We ran rev-vdW-DF2 on InSb2Se4 (C2/m) (C2/m order with 47% unlike pairs) and found that its N(E) within ~0.4 eV of EF is 0.320 states/eV per atom and its E − E(C2/m order, 40% unlike pairs) is 4.487 meV per atom.

When BaLa2Ir (R-3m, no. 166) (biaxial ε∥ = +1%, (0001) plane) is calculated with LDA (VWN) (remark: doubtful), the mean Fermi velocity ⟨vF⟩ is 2.878 10⁵ m/s.

When Sr2SeI2 (R-3m, no. 166) is calculated with rVV10, the incompressibility is 21 GPa.

We ran PBEsol on Mn2B (I4/mcm, no. 140) (+1.5% uniaxial strain parallel to [100]) and found that its N(E) within ~0.2 eV of EF is 0.786 states/eV per atom, its strain-induced change in total energy is 2.247 meV per atom and its uniaxial stress (+ tensile, − compressive) is 6.035 GPa.